Simulation summary

compound	system	method	remark	σ_peak (O K-edge absorption, 1st of 3 peaks) [Mb]	X-ray absorption cross-section σ at the 2nd of 3 O K-edge peaks [Mb]	O K-edge XAS peak height (absolute cross section, 3rd of 3 peaks) [Mb]
a-InGaZnO (In:Ga:Zn = 3:1:1)	O atom (neighbours Ga at 1.95 Å (which has 4 O), In at 2.15 Å (5 O), In at 2.18 Å (5 O), In at 2.25 Å (6 O)), defect-free, melt-quenched sample 4, broadened by 1 eV, energy scale aligned to the experimental peak of ZnO	r2SCAN with half a core hole	not checked against measurements; a learned potential made the glass	1.17	0.81	0.76